Simulation summary

[DFT (r2SCAN)] S4TaTl3 in No. 161: formation energy = -0.8 eV per atom
[DFT (r2SCAN)] Ni2Sc9Te8 in No. 164: volume = 24 Å³ per atom
[DFT (r2SCAN)] NaTaWO6 in I4/mmm: formation energy = -2.6 eV per atom
[hybrid DFT (HSE06)] Bi2K2NaY in No. 115: calculated band gap = 1.5 eV
[DFT (r2SCAN)] B2MnMo4Si in No. 140: net magnetic moment = 0.0 μB per atom
[DFT (r2SCAN)] AlF6Fe in No. 225: calculated least direct gap = 3.07 eV
[hybrid DFT (HSE06)] Pb2S3 in No. 62: calculated band gap = 0.6 eV
[DFT (r2SCAN)] LiAg3Bi2O6 in C2: formation energy = -0.9 eV per atom